HSE06 gives Hf2Ti2CN3 (P4mm, #99) an average DOS within approximately ±0.2 eV of the Fermi level of 0.247 states/eV per atom.
r2SCAN+D3(BJ) gives I8Br3Cl (P1) a mean Cl NN distance of 2.621 Å.
r2SCAN predicts that Ga5PAs3Sb (R3m, #160) (+2.25% uniaxial deformation along [11-20]) (remark: doubtful: the gap is so narrow that the bands may be crossed or inverted) has a theoretical minimum direct band gap of 0.052 eV.
rVV10 gives AsPO2F6 (P-1, #2) an average volume per atom of 13 Å3/atom.
HSE06 predicts that Cu2FeCl4 (I-42m, #121) has a D_calc of 3.265 g/cc, a mean NN distance of 2.334 Å, a cell parameter a of 5.501 Å, a cell length c of 10.92 Å and a mean Cl-site bond distance (CN = 3) of 2.345 Å.
r2SCAN+rVV10 gives CaMg5As4 (P-3m1) (-4.5% biaxial strain in the (10-10) plane) a total energy per atom referenced to zero strain of 32.78 meV/atom and a mean in-plane stress σ_∥ (positive = tensile) of -5.648 GPa.
r2SCAN predicts that Pb3Zn3Se5Te (P3m1) has a D_calc of 6.000 g/cc, a mean NN distance of 2.632 Å, a cell parameter a of 4.169 Å, a cell length c of 24.65 Å and a mean Pb-site bond distance (CN = 4) of 2.971 Å.
PBEsol predicts that BaMg2Pb3S6 (C2/m, #12) (remark: without LO-TO splitting) has a maximum zone-center phonon frequency (no LO-TO splitting) of 274 cm^-1.
MACE-MPA-0 (machine-learned potential) gives Ba2AsTaO6 (Fm-3m, #225) a compression modulus of 140 GPa.
rVV10 predicts that GaSCl (P2_1/m, #11) (constrained to the AlSCl lattice) (remark: without LO-TO splitting) has a maximum zone-center phonon frequency (no LO-TO splitting) of 415 cm^-1.
LDA gives Hf4P (Pm-3m, #221) a minimum optical phonon frequency ω_min at the Γ point (imaginary modes negative) of -57.37 cm^-1.
PBEsol gives NbCu2 (Immm, #71) an average volume per atom of 14 Å3/atom.
r2SCAN predicts that CaAl2Cu4 (I4/mmm, #139) (constrained to the CaMg2Cu4 lattice) has an intrinsic resistivity at 300 K of 17 μΩ cm.
r2SCAN predicts that Hf4N2AsTe (P-6m2, #187) has a formation energy per atom of -1.2 eV atom⁻¹.
r2SCAN gives Sc4FeRu3In4 (Imm2, #44) a θ_D from elastic constants of 368.9 K.
GAM gives barium platinate (BaPtO3) (Cmcm, #63) a formation energy per atom of -1.1 eV atom⁻¹.